Calculated properties

compound, theory, breaking C-H bond distance at the TS [Å], TS imaginary mode frequency with a frozen slab (absolute value) [cm⁻¹], net charge on the adsorbate at the saddle point (Bader partitioning) [e], "ZPE correction to Ea,fwd [eV]"
CH₃CHC(O)CHCCHCHCH* dissociation to CH₃CHC(O)CHCCHCHC* + H* at the (0001) surface of ruthenium, rev-vdW-DF2, 1.59, 811, -1.39, -0.11